First-principles data

[r²SCAN+rVV10] chalcopyrite silver gallium ditelluride: net magnetic moment μ = 0.00 μB per atom
[PBEsol] Hg₂Th (space group P6/mmm, hexagonal): calculated electronic band gap = 0.00 eV
[PBEsol] SrS3 (space group P-421m): mean relative phonon linewidth at 300 K (BTE, PBEsol) = 4.8 %, phonon thermal conductivity κ_ph in the direction of poorest heat conduction at 300 K calculated with PBEsol = 1.75 W m-1 K-1, PBEsol ratio of κ_ph along the most conductive direction to κ_ph along the least conductive at 300 K = 1.1, largest principal value of the PBEsol BTE lattice thermal conductivity tensor at 300 K = 1.88 W m-1 K-1, PBEsol BTE phonon MFP at 50% thermal conductivity accumulation at 300 K = 21.1 nm, average κ_L at 300 K without isotope scattering (PBEsol, phonon BTE) = 1.80 W m-1 K-1
[r2SCAN] Li2BaSiS4 (space group I-42m), temperature: 300: lattice thermal conductivity along the most conductive direction at 300 K (BTE, r2SCAN) = 3.26 W m-1 K-1, κ_L (avg., isotopically pure, 300 K, r2SCAN-BTE) = 3.20 W m-1 K-1, four-phonon contribution to the total scattering rate of heat-carrying phonons at 300 K (BTE, r2SCAN) = 7 %, mean free path above which phonons carry half of the heat at 300 K (Boltzmann transport, r²SCAN) = 32.0 nm
[r2SCAN] Cu₂Sr₃S₂F₄ (space group R-3m, rhombohedral): volume per atom = 17.3 Å³/atom
[HSE06] LiZnAs (space group P63mc): calculated min. direct gap = 1.37 eV; vs experiment: LiZnAs (F-43m): band gap 1.5 eV (direct)
[r2SCAN] WLi₃O₃N (space group P6₃mc, hexagonal): mass density = 4.99 g cm⁻³, cohesive energy (E_coh) = 5.24 eV per atom
[PBEsol] La₂GeSe (space group P4/mmm, tetragonal): maximum-to-minimum directional resistivity ratio = 1.39, ρ_ph(300 K) along the most conductive axis = 27.43 μΩ-cm, resistivity of a square wire of width 8 nm at 300 K = 68.0 μΩ-cm, electron mean free time in the Drude model at 300 K = 24.3 fs, unscreened plasma energy ħω_p calculated with the PBEsol functional = 2.58 eV, phonon-limited electrical resistivity at 77 K from the Ziman formula = 5.23 μΩ-cm
[r2SCAN] AlCuNa₂As₂ (space group Ibam, orthorhombic): calculated electronic band gap = 1.16 eV
[r²SCAN+rVV10] Ga₂HgSe₂ (space group P-6m2, hexagonal): net magnetic moment μ = 0.00 μB per atom
[r2SCAN] RhH2 (space group Fm-3m): mass density = 8.60 g cm⁻³, cohesive energy (E_coh) = 3.37 eV per atom, density of states at the Fermi energy = 0.24 per eV per atom
[HSE06, on the structure from r²SCAN+rVV10, of the electrons alone, at long wavelengths] Ca₂SrCl₆ (space group P-31m, trigonal): Δn (HSE06) = 0.019, refractive index n (HSE06) = 1.609
[r²SCAN+rVV10] Bi₂K₄Rb (space group R-3m, rhombohedral): mass density = 3.54 g cm⁻³, formation energy with respect to competing phases = 18 meV/atom, cohesive energy (E_coh) = 1.87 eV per atom
[r2SCAN] RhRuSb₂ (space group P2₁/c, monoclinic): volume per atom = 18.5 Å³/atom
[r²SCAN+rVV10] InTaS2 (space group P-6m2): solar-weighted absorptance of a planar surface = 52 %, localized surface plasmon resonance quality factor −ε_1/ε_2 at 633 nm = 0.00, reflectivity R(λ = 633 nm) = 37 %, visible light transmittance of a film 10 nm thick = 47 %, absolute reflectance anisotropy between polarizations at 633 nm = 4 points, ratio of the two largest principal plasma energies (smaller/larger) = 1
[r²SCAN+rVV10] Tl₃SbS₄ (space group P-1, triclinic): formation energy from the elements = -0.39 eV per atom
[HSE06] RbBaSb (space group P63/mmc): calculated electronic band gap = 0.87 eV
[r2SCAN] Cd2SiO4 (space group Fddd), temperature: 300, carriers: electrons, doping: 19: electron drift mobility along the second-best axis at T = 300 K from AMSET = 63 cm2/V·s, ratio of POP to total scattering rate for electrons in the pristine crystal at T = 300 K = 99 %, polar optical phonon scattering rate of electrons in the pure crystal at 300 K = 79.9 per ps, CBM deformation potential E_def = 5.2 eV, ε_∞ (AMSET input) = 3.7, ε_static as supplied to AMSET = 10.8
[PBEsol] PtSrB (space group P-6m2, hexagonal), wavelength: 532, thickness: 10: lowest of the three principal plasma energies = 1.65 eV, reflectivity R(λ = 532 nm) = 58 %, localized surface plasmon resonance quality factor −ε_1/ε_2 at 532 nm = 0.28, CIE L* = 79, red–green coordinate a* = -7, b* value = 0.00
[r²SCAN+rVV10] Pd₂CsAs₂ (space group C2/m, monoclinic): calculated electronic band gap = 0.00 eV
[Boltzmann equation in PET-MAD (on a structure that the potential relaxed and DFT didn't)] hafnium(IV) selenide (space group P-3m1, trigonal), temperature: 300: direction-averaged lattice thermal conductivity at 300 K from the phonon BTE with a machine-learning interatomic potential = 6.10 W m-1 K-1, lattice thermal conductivity (LTC) along the highest-LTC direction, MLFF-based BTE, 300 K = 8.80 W m-1 K-1, LTC in the most thermally resistive direction at 300 K from the phonon Boltzmann equation with MLIP force constants = 0.70 W m-1 K-1, MLIP-based Boltzmann-transport lattice thermal conductivity anisotropy (highest/lowest direction) at 300 K = 11.83, directionally averaged lattice thermal conductivity κ_L of the isotopically pure crystal at 300 K from the phonon BTE with an ML potential = 6.20 W m-1 K-1, MLIP-BTE average phonon linewidth normalized by frequency at 300 K = 3.3 %
[r2SCAN] CsCl-type BePd: r2SCAN resistivity of a square wire of width 8 nm at 300 K = 24.2 μΩ-cm
[G0W0@r²SCAN] HfBa₂SbO₆ (space group R3m, rhombohedral), gap: G0W0, wavelength: 589, thickness: 500: calculated G0W0 band gap to which the spectrum is shifted = 3.87 eV
[r2SCAN] Rh₂CsAs₂ (space group I4/mmm, tetragonal): net magnetic moment μ = 0.00 μB per atom